First-principles data

compound; case; functional; remark; result
W native oxide, modeled as a-WO3 with 4.1 OH/nm²; "tricarbonyl(trimethylenemethane)ruthenium adsorbed on a full inhibitor layer of butylphosphonic acid (bound by BuPO3H2 + OH* → PC4H10O3* + H2O; 1.4 per nm²), slab cell with a surface area of 1.46 nm²"; optB88-vdW//r2SCAN+rVV10; "not checked against measurements; one patch of a glass that a learned potential made"; energy of molecular adsorption, with negative values meaning bound -0.96 eV
TaF5 adsorbed on N-terminated ε-TaN(10-11); -; detailed balance with unit sticking on RPBE//rev-vdW-DF2; "the same calculation in rev-vdW-DF2 missed its lab check on binding energies; some starts fell apart, so it may be short-lived"; "log10 k_des(200 °C) in s⁻¹ -2.8; log10 k_des(300 °C) in s⁻¹ 0.8; log10 k_des(400 °C) in s⁻¹ 3.3"
monoclinic ZrO2 (P21/c) alloyed with La and Nb at 12.5% and 12.5% of the metal sites, respectively; unstressed, disorder represented by a single Zr24La4Nb4O64 quasirandom cell; r2SCAN+rVV10; not checked against measurements; mean electronic dielectric constant 5.09
SiH(GeH3)F-H(aq); unreacted, with the bond to be attacked shown as a dash; ωB97M-V/SMD//B3LYP-D4; -; "WBI(Si–H_leaving) 0.92; intrinsic atomic orbital partial charge on the central silicon atom 0.96 e; leaving H atom charge (IAO) -0.16 e; highest occupied molecular orbital (HOMO) energy -10.091 eV; E_LUMO (possibly a diffuse state) 0.988 eV"
hydrogen-terminated Si(001)-2×1 surface; "reaction SiHCl3(g) + H* → SiHCl2* + HCl(g) (exchange with a surface group; the two bonds swap partners) at a surface Si atom, lateral cell area of 2.36 nm²"; transition-state theory on rev-vdW-DF2//r2SCAN+rVV10; not checked against measurements; log₁₀ of the first-order rate constant for reaction from the adsorbed state, in s⁻¹, at 800 °C 4.6
SiCl2F(ads) → SiClF(ads) + Cl(ads) on Si-terminated TaSi2(10-12); -; rev-vdW-DF2; this method missed its lab check; ETS − EIS, with the adsorbed reactant as initial state 0.17 eV
bare (0001)-oriented ruthenium surface; "C atom (bonded to O and 2 C, and to Ru of the surface; C-O 1.39 Å, C-C 1.47 to 1.52 Å, C-surface Ru 2.19 Å) of intact adsorbed hexafluoroacetylacetone (enol), surface coverage 0.99 nm⁻²"; RPBE ΔSCF on r2SCAN+rVV10 geometries; not checked against measurements; core-level C 1s binding-energy shift (relative to C bonded to O and 2 C in gaseous Hhfac, 1.23, 1.43 and 1.54 Å from its heavy neighbours, after adding the adsorbate-free surface's work function) -3.99 eV
bare (001) surface of monoclinic HfO2; "etch step (*Cl)3(*O)(*OH)HfCl → the surface without it + HfCl4(g) (HfCl4 leaving; once the site has reacted with 4 HCl), A = 1.06 nm² per surface cell"; r2SCAN+rVV10; "not checked against measurements; the surface is metastable, as it has a lower form"; "ΔE_rxn (to separated products) 1.75 eV; product desorption energy 2.73 eV"
gas-phase dissociative ionization e⁻ + In(vinyl) → In + C2H3⁺ + 2 e⁻; -; r2SCAN-D4//ωB97X-D3(BJ); not checked against measurements; reaction threshold energy from thermochemistry at 0 K 11.14 eV
elementary step RhO(CH2CHCH2)* + * → RhO* + CH2CHCH2* on Rh(211); -; r2SCAN+rVV10//rev-vdW-DF2; "this method puts whole depositions too far uphill; the slab's lower magnetic state isn't used"; surface reaction energy ΔE, each adsorbate in its own cell -0.36 eV
the gas-phase reaction Sb(OEt)3 → SbH(OEt)2 + MeCHO; -; transition-state theory on PBE0-D3(BJ); not checked against measurements; "lg(k∞/s⁻¹) at T = 200 °C -6.2; lg(k∞/s⁻¹) at T = 300 °C -2.9; lg(k∞/s⁻¹) at T = 400 °C -0.5"
Ru–Sb pair (neutral atoms, isolated); state: lowest found, energy reference: free atoms; scalar-relativistic LDA; not checked against measurements; "interatomic potential at 1.4 Å 41.50 eV; interatomic potential at 1.5 Å 25.10 eV; interatomic potential at 1.6 Å 14.27 eV; interatomic potential at 1.8 Å 2.504 eV; interatomic potential at 2 Å -2.320 eV; interatomic potential at 2.2 Å -3.808 eV"